Within DFT (r2SCAN), an O atom (bonded to 3 In and 1 Zn; 2.89 Å from the defect) at an O vacancy (charge 0; the missing O was bonded to 2 In, 1 Ga and 1 Zn; nearest metals Zn at 1.5 Å, Ga at 1.7 Å, In at 2.2 Å, In at 2.7 Å and In at 3.2 Å) in a-In–Ga–Zn–O with cation ratio In:Ga:Zn = 3:2:1 (remark: such values missed their lab check; a learned potential made the glass) is found to have a NQCC C_Q for ¹⁷O of -1.83 MHz and a quadrupole asymmetry parameter η of 0.73. a V_O defect in the vicinity of the interface between a-Al2O3 and the (11-20) surface of ZnO (5.5 Å into the ZnO from interface 1, at a site bonded to 4 Zn) was studied in hybrid DFT (HSE06) (remark: one site in one model; a metastable level; this method missed its lab check; includes rebonding), where its vertical charge transition level above the ZnO VBM (charge +1 → 0) equals 2.54 eV, its reorganisation energy released in charge state 0 after vertical charge transition from +1 equals 1.17 eV, its vertical charge transition level above the ZnO VBM (charge 0 → +1) equals 0.25 eV, its reorganisation energy released in charge state +1 after vertical charge transition from 0 equals 1.12 eV and its mass-weighted displacement ΔQ between charge states +1 and 0 equals 5.7 amu^½ Å. Interstitial Cl in BN in F-43m (charge +1, no free-carrier scattering, 1e20 defects/cm³) was studied in PBEsol (partly with r²SCAN force constants) + T-matrix and Boltzmann transport (remark: the same calculation in r2SCAN missed its lab check on dopants that give free carriers; the defect's scattering is probably a little low; may not be converged in the phonon mesh; from a small supercell, whose images affect the defect strongly; rough, as an atom is too loosely held to be harmonic; rough, as its distortion may be an artifact of one k-point), where its phonon thermal conductivity at 200 K equals 266 W m-1 K-1, its phonon thermal conductivity at 400 K equals 240 W m-1 K-1 and its phonon thermal conductivity at 600 K equals 214 W m-1 K-1. A complex of substitutional O on the N site and the O interstitial in beta-trisilicon tetranitride in #176 (on the N site with 3 Si neighbours at a mean 1.73 Å, net spin 1 μB at charge 0 and 0 μB at charge -1) was studied in DD-r²SCAN (remark: such values missed their lab check), where its effective phonon energy ħΩ in charge state 0, along the 0/-1 configuration coordinate equals 42 meV, its E_rel (q = -1, from the q = 0 geometry) equals 1.41 eV, its S (q = -1, from the q = 0 geometry) equals 31, its effective phonon energy ħΩ in charge state -1, along the 0/-1 configuration coordinate equals 41 meV and its 0 K emission peak width (FWHM) for capture of a CBM electron by the 0 charge state equals 0.54 eV. As in place of Si at the coincidence-lattice heterointerface of C54 TiSi2(001) and N-terminated wurtzite AlN(000-1) (one solute atom per 0.79 nm², matched at 4:9 surface cells, rotated by 0.1°, AlN strained by 2.5% and 1.9%, with a the shortest axis and c the longest) was studied in DFT (r2SCAN) (remark: not checked against measurements; an idealized interface, with no sites tried inside the AlN; the conductor would break within itself first; the fracture surfaces are metastable), where its bulk-to-free-surface segregation energy of a substitutional solute, bulk TiSi2 to TiSi2 fracture surface (negative ⇒ segregation favoured) equals -1.35 eV. An N atom (in C4H10N; bonded to 2 C, and to Ge of the surface) of the adsorbed product of the step SiH2(NEt2)2 → SiH2(NEt2)* + NEt2* on adsorbate-free Ge(100) with buckled Ge-Ge dimers in a p(2×2) arrangement (coverage 0.78 per nm²) was studied in PBEsol ΔSCF on r²SCAN+rVV10 geometries (remark: not checked against measurements; the product may have lower forms), where its N 1s core-level shift (CLS) vs. N bonded to 2 C and Si in gas-phase BDEAS equals -1.13 eV. H-precovered Rh(111) (7.6 H per nm²) with adsorbed RhH(PF3)4 (1.57 nm² cell) was studied in rev-vdW-DF2 (remark: this method missed its lab check on clean surfaces; it binds differently on the clean surface), where its change in E_ads with respect to the pristine surface (positive = less strongly bound) equals -0.26 eV. A Zn atom (neighbours O at 1.92, 1.93 and 2.06 Å; H at 1.65 Å; nearest metal Zn at 2.92 Å; 1.65 Å from the defect) at interstitial H (charge -1; as H on metal; nearest metals Zn at 1.6 Å, Ga at 1.8 Å, Ga at 2.6 Å, Ga at 3.2 Å and In at 3.2 Å) in a-In–Ga–Zn–O with cation ratio In:Ga:Zn = 1:2:1 was studied in r²SCAN ΔSCF (remark: not checked against measurements; a learned potential made the glass; usually not the lowest form at this charge; includes a lasting rearrangement of the glass; without the cell's charged background, about 0.2 eV higher per unit of positive charge), where its ΔEB(Zn 2p) with respect to the pristine-film Zn average equals -0.31 eV. Within r²SCAN on HSE06 geometries, a complex of substitutional Hf on the Al site and substitutional Sc on the Al site in wurtzite aluminium nitride in #186 (charge 0, spin 1/2, about C1 symmetry, nucleus: Al with 4 N at 1.88 to 1.89 Å, 5.4 Å from the atom with the most spin) (remark: the isotropic part lacks core polarization) is found to have a ²⁷Al isotropic hyperfine coupling constant of 20.3 MHz and a b(²⁷Al) = (A∥ − A_iso)/2 of 0.90 MHz. An N atom (bonded to 2 C and Sn; one of 2 alike) of intact adsorbed Sn(NMe2)4 on HfO2(-111) (monoclinic, clean surface) (coverage 0.76 per nm²) was studied in r²SCAN on r²SCAN+rVV10 geometries, where its ground-state QTAIM charge of N equals -1.30 e, its final-state partial charge on N from Bader analysis, including the charge of the core hole equals -1.21 e, its adsorbate's uptake of Bader electrons in response to core ionisation (overstates the charge transfer) equals 0.16 and its full span of initial-state N 1s XPS shifts within the set of like atoms (highest − lowest) equals 0.14 eV. A complex of substitutional Fe on the Ga site and substitutional O on the N site in wurtzite gallium(III) nitride (charge +1, spin 5/2, about Cs symmetry, nucleus: Ga with 4 N at 1.94 to 1.96 Å, 3.18 Å from the atom with the most spin, mean of 2 alike) was studied in hybrid DFT (HSE06) (remark: the isotropic part lacks core polarization), where its ⁶⁹Ga isotropic hyperfine coupling equals 6.45 MHz and its ⁶⁹Ga anisotropic hyperfine parameter b (A∥ = a + 2b) equals 1.17 MHz. Within r²SCAN ΔSCF on HSE06 geometries, a Ge atom (bonded to 3 Si at 2.42 to 2.58 Å; 2.0 Å from the defect's centre; 6.3 Å into the Si0.75Ge0.25 from the interface) at a Ge vacancy (charge 0; 7.7 Å into the Si0.75Ge0.25 from the interface) in a stack of SiO2/strained-Si0.75Ge0.25(001) (in-plane lattice constant of Si) (remark: atoms' shifts narrowly missed their lab check; one small model of the interface; the alloy is an ordered stand-in) is found to have a Ge 2p binding energy shift referenced to the average in the interior of defect-free Si0.75Ge0.25 of -0.03 eV. The band of the O-H stretch of hydrogen-bonded OH bonded to Ga and In (one mode per cell) at the reacting site before the step O-H* + WF6 → O-WF5* + HF on a-InGaZnO4 terminated by OH at an areal density of 6.9 nm⁻² (1.2 nm² cell) was studied in r²SCAN+rVV10 (remark: not checked against measurements; one small patch, and a learned potential made the glass), where its integrated IR absorption intensity per cell, polarised along the surface normal equals 9.2 km/mol. Within RPBE, a niobium adatom on iridium (100) (remark: the same calculation in r2SCAN+rVV10 missed its lab check on barriers) is found to have a hopping diffusion barrier E_hop along the lowest-barrier direction of 1.186 eV and a surface exchange barrier of 1.135 eV. Within DD-PBE0 on HSE06 geometries, substitutional Fe on the La site in hexagonal lanthanum(III) oxide in #164 (charge +2, spin 7/2, about Cs symmetry, nucleus: Fe with 4 O at 1.91 Å, part of the defect and with the most spin) is found to have an integrated spin magnetization in the atom's Voronoi volume of 4.172 electrons. Within DFT (r2SCAN), t-phase HfO2 (space group P42/nmc) with 6.25 cation% Sc and 6.25 cation% V (stress-free, one quasi-random Hf28Sc2V2O64 cell) (remark: not checked against measurements; the tetragonal cell is distorted, and is tetragonal only on average) is found to have a short lattice constant of the pseudocubic cell of 5.054 Å, a pseudocubic lattice parameter bpc, with apc ≤ bpc ≤ cpc of 5.064 Å and a longest pseudocubic axis of 5.204 Å. Within r²SCAN+rVV10, the etch step (*N)(*O)2SiF + HCl(g) → (*N)(*O)SiClF + *OH (HCl breaking the Si-O back bond) on NH2/OH/NH-terminated a-Si2N2O (1.7, 3.4 and 3.4 groups/nm², respectively) (at the Si that starts bonded to F at 1.59, O at 1.62, O at 1.62 and N at 1.70 Å, whose 1.62 Å bond breaks, 1.18 nm² cell) (remark: a proton is already shared or passed in the adsorbed state; one patch of a glass that a learned potential made; one site of one small amorphous model; the surface is metastable, as it has a lower form) is found to have a ZPE correction to the activation energy from the adsorbed state of -0.06 eV and a ΔZPE for reactant adsorption of 0.14 eV. Within r²SCAN on HSE06 geometries, substitutional Be on the Al site in α-aluminium oxide (charge +1, spin 1, about C1 symmetry, nucleus: O with 3 Al at 1.89 to 1.98 Å, with the most spin, mean of 2 alike) is found to have a CQ(¹⁷O) of -10.7 MHz and an integrated spin magnetization in the atom's Voronoi volume of 0.686 electrons. Within ωB97M-V/C-PCM//B3LYP-D4, the aqueous cleavage of the Si-Si bond of SiH2(OH)-SiH3 (a cluster model of silicon) by HF2⁻ with NH4⁺ (3 further explicit waters, etchant at 1 mol/L, its parts already together, associative path) (remark: this method missed its lab check) is found to have a complexation free energy at 25 °C (reactant complex minus separated reactants) of 25.6 kJ/mol, a Gibbs free energy of the first intermediate (adduct) relative to the separated reactants at 25 °C of 18.4 kJ/mol, a Gibbs energy of the Si–F bond-forming transition state (TS2) at 25 °C measured from the reactants at infinite separation of 64.6 kJ/mol, a ΔG of the second intermediate vs. separated reactants (adduct, 25 °C) of 44.7 kJ/mol, a Gibbs free energy of the Si–Si-cleavage TS3 relative to the free reactants at 25 °C of 71.8 kJ/mol and a free energy of the third intermediate, with the bond cleaved and a new group attached to the centre, with respect to the isolated reactants at 25 °C of 44.7 kJ/mol. Within harmonic transition-state theory on optB88-vdW//rev-vdW-DF2, the reaction SiH3N(CH3)2* → SiH2N(CH3)2* + H* on Si-terminated C54-TiSi2(111) precovered with 1.7 C6H6 per nm² (1.82 nm² cell) (remark: the same calculation in rev-vdW-DF2 missed its lab check on clean surfaces' barriers; any barrier to entering the layer is left out; may be too fast, as any rise to the separated fragments isn't counted) is found to have a log10(reaction probability per collision from the gas) at 300 °C, site blocking by the layer ignored of 0.0. Substitutional Cd on the In site in wurtzite indium(III) nitride (with chemical potentials relative to the elements of 0 eV for Cd and 0 eV for In) was studied in r²SCAN with HSE06 band edges (remark: an unsure finite-size correction; not checked against measurements), where its energy of formation for net charge -1 with the electron chemical potential at the VBM equals 3.05 eV. Within rev-vdW-DF2, HfCp(NH)Cl adsorbed on Hf/N-terminated HfN(100) is found to have a d_min(Hf–N), adsorbate Hf to surface N of 2.21 Å, a shortest bond between an Hf atom of the adsorbate and an Hf atom of the surface of 3.08 Å, a d_min(Cl–Hf), adsorbate Cl to surface Hf of 2.62 Å, a d_min(N–Hf), adsorbate N to surface Hf of 2.09 Å, a max. Hf-C bond length (adsorbate) of 2.53 Å and a length of the longest C-C bond within the adsorbed species of 1.44 Å. Within r²SCAN-D4//ωB97X-D3(BJ), the reactant complex of the gas-phase abstraction Ir(Me-amd)(CO)2 + NH2 → Ir(CH3NC(CH2)NCH3)(CO)2 + NH3 (doublet; Me-amd: N,N'-dimethylacetamidinate) (remark: not checked against measurements) is found to have a 298 K enthalpy referenced to the isolated reactants of -18.8 kJ/mol. the fourth transition state in the aqueous cleavage of the Si-N bond of Si(NH2)F2-N(SiH3)2 (a cluster model of silicon nitride) by HF with H3PO4 (3 further explicit waters, etchant at 1 mol/L, its parts already together, associative path; at this point: Si-N breaks) was studied in B3LYP-D4/C-PCM, where its interatomic distance r(Si-N) for the bond to the departing group equals 3.165 Å and its magnitude of the imaginary vibrational frequency equals 54 1/cm.